| compound | system | functional | remark | result |
|---|---|---|---|---|
| clean (111) surface of germanium in its 2×2 adatom reconstruction | reaction GeH3SiH3(g) → GeH2SiH3* + H* (dissociative adsorption; GeH2SiH3 goes to the Ge rest atom and H to the Ge adatom) at an adatom and the nearest rest atom (bare Ge and bare Ge), 1.66 nm² simulation cell | r²SCAN+rVV10 | this method missed its lab check on barriers; a lower path may exist | transition-state energy relative to the adsorbed state 0.68 eV; ΔE‡ measured from the infinitely separated reactants 0.31 eV; E_a,rev 1.54 eV; max(E_j − E_i) over all states i and later states j of the reaction path 0.68 eV |
| SiO2 (amorphous, free surface OH: 1.4 nm⁻²) | etch step (*O)3Si(OH) + HF(g) + H2O(g) → (*O)2SiF(OH) + *OH + H2O(g) (HF breaking the Si-O back bond, with H2O as the proton's relay), at the Si atom initially coordinated to four O atoms at 1.62, 1.64, 1.64 and 1.66 Å, breaking the 1.66 Å bond, 1.45 nm² supercell | HSE06-D3(BJ)//r²SCAN+rVV10 | r2SCAN+rVV10 missed its lab check on barriers; a lower path may exist; one patch of a glass that a learned potential made; one site of one small amorphous model; the saddle covers only part of the step; the surface is metastable, as it has a lower form | intrinsic activation barrier (referenced to the adsorbed reactants) 0.66 eV; transition-state energy minus the sum of the isolated reactant energies -0.50 eV; E_a,rev (from adsorbed products) 2.25 eV; overall reaction barrier, taken as the greatest climb from any state to a later one on the energy profile including desorption 0.66 eV |